optB88-vdW gives a (110) slab of AlIrMgRh [F-43m] (slab thickness = 6.4 Å) (remark: doubtful) a density of states N(E) averaged over approximately E_F ± 0.2 eV of 0.681 states/eV per atom. DFT (LDA) gives an Au-on-Al substitution (AuAl) in aluminum diboride (AlB2) [P6/mmm] (with 4.17% gold) a density of states N(E) averaged over approximately E_F ± 0.4 eV of 0.135 states/eV per atom.